Computed values

## tetragonal strontium beryllium nitride SrBe2N2 (I4/mcm)
HSE06 hybrid DFT results
calculated bandgap: 3.1 eV

## trigonal potassium lead titanium oxide K2Pb2Ti2O7 (P-3)
r2SCAN meta-GGA results
calculated bandgap: 3.5 eV

## rhombohedral potassium palladium selenide KPd6Se2 (R-3m)
r2SCAN meta-GGA results
calculated bandgap: 0.0 eV

## hexagonal Sc2O2Se (P6_3/mmc)
DD-r2SCANH with spin-orbit coupling results
calculated bandgap: 2.3 eV

## monoclinic potassium copper telluride KCu3Te2 (C2/m)
HSE06 hybrid DFT results
calculated bandgap: 1.1 eV

## rhombohedral lutetium tungsten oxide Lu6WO12 (R-3)
DD-RSH-CAM with spin-orbit coupling results
calculated bandgap: 5.5 eV

## hexagonal La(OH)3 (P63/m)
G0W0 with spin-orbit coupling results
calculated bandgap: 6.5 eV

## orthorhombic Bi2TeO6 (Cmce)
HSE06 hybrid DFT results
calculated bandgap: 2.8 eV

## Bi2Sb2Te3Se3 (R3m)
HSE06 hybrid DFT results
calculated bandgap: 0.6 eV

## PrRhBr (P-3m1)
HSE06 hybrid DFT results
remark: 4f levels left out
calculated bandgap: 0.0 eV

## Cd4TeSe3 (P-43m)
HSE06 hybrid DFT results
calculated bandgap: 1.4 eV

## orthorhombic Zr-Ru compound Zr3Ru (Cmcm)
r2SCAN meta-GGA results
calculated bandgap: 0.0 eV